| crystal | system | theory | remark | result |
|---|---|---|---|---|
| gaseous HfCl2(OMe)2 | name: dichlorodimethoxohafnium | B2GP-PLYP-D3(BJ)//ωB97X-D3(BJ) | not checked against measurements | IP_vert 10.67 eV; adiabatic ionisation energy 10.18 eV; adiabatic electron affinity (AEA) 0.05 eV; anion VDE 1.84 eV |
| gaseous MoOCl(NH2) | name: amidochlorooxomolybdenum | ωB97M-V//ωB97X-D3(BJ) | not checked against measurements; a ground state's spin is unsure | IP_vert 8.56 eV; adiabatic ionisation energy 8.16 eV; vertical EA 1.33 eV; adiabatic electron affinity (AEA) 1.57 eV |
| gaseous C2H5F | name: fluoroethane | ωB97M-V//ωB97X-D3(BJ) | unsure, as CCSD(T) disagrees | IP_vert 12.26 eV |
| gaseous InMe(NMe3) | name: methyl(trimethylamine)indium | ωB97M-V//ωB97X-D3(BJ) | not checked against measurements | IP_vert 6.70 eV; adiabatic ionisation energy 6.41 eV |
| gaseous AlI | name: aluminium monoiodide | r2SCAN-D4//ωB97X-D3(BJ) | this method's mean absolute error is over its lab check's limit | IP_vert 8.53 eV |
| gaseous IrH3 | name: iridium trihydride | CCSD(T)//ωB97X-D3(BJ) | not checked against measurements; includes a large, rough spin-orbit shift | IP_vert 9.03 eV |
| gaseous SeO2(OH) | name: hydroxodioxoselenium | B2GP-PLYP-D3(BJ)//ωB97X-D3(BJ) | not checked against measurements | IP_vert 11.61 eV; adiabatic ionisation energy 10.22 eV; vertical EA 3.42 eV; adiabatic electron affinity (AEA) 3.94 eV; anion VDE 4.25 eV |
| gaseous RhFCl2 | name: dichlorofluororhodium | ωB97M-V//ωB97X-D3(BJ) | not checked against measurements | IP_vert 10.73 eV; vertical EA 3.70 eV |
| gaseous SnBr3 | name: tin tribromide | CCSD(T)//ωB97X-D3(BJ) | not checked against measurements | IP_vert 8.99 eV; adiabatic ionisation energy 8.22 eV; vertical EA 3.35 eV; adiabatic electron affinity (AEA) 4.07 eV; anion VDE 4.45 eV |
| gaseous Nb(NtBu)Br | name: bromo(tert-butylimido)niobium | PBE0-D3(BJ)//ωB97X-D3(BJ) | not checked against measurements | IP_vert 6.93 eV; adiabatic ionisation energy 6.75 eV; vertical EA 1.11 eV; adiabatic electron affinity (AEA) 1.50 eV; anion VDE 1.84 eV |
| gaseous InMe2(OH) | name: hydroxodimethylindium | ωB97M-V//ωB97X-D3(BJ) | not checked against measurements | IP_vert 9.66 eV; adiabatic ionisation energy 8.67 eV; adiabatic electron affinity (AEA) 0.40 eV; anion VDE 1.21 eV |
| gaseous CH3CHF | name: 1-fluoroethyl radical | CCSD(T)//ωB97X-D3(BJ) | not checked against measurements | IP_vert 8.55 eV; anion VDE 0.87 eV |